{"compound": "hexagonal ordered Ba2.5Sr0.5BPO3", "space_group": "P-6m2", "method": "HISS", "remark": "doubtful: it includes the strain energy of another functional's geometry", "mixing enthalpy with respect to P63/mmc Sr3BPO3 and P63/mmc Ba3BPO3 [meV per atom]": 0.262}